C-doped InAlP₂ (P-4m2, 6.25% of Al sites substituted, 6.8×10²⁰ cm⁻³), ordered alloy host, neutral periodic dopants, undoped r2SCAN lattice kept, Wyckoff site symmetry m, no SOC | LAK on r2SCAN geometries (remark: not checked against measurements; another form is close in energy, and other methods may prefer it) | calculated centroid of the minority-spin C p-derived in-gap level, measured from the valence band maximum: 1.57 eV | calculated bottom of the C p in-gap level in the minority-spin channel, referenced to the valence band maximum: 1.52 eV | calculated maximum energy of the minority-spin C p-derived gap states above the VBM: 1.63 eV | filling of the minority-spin C p level in the gap: 0.0 % | share on C of the minority-spin C p level in the gap: 35 %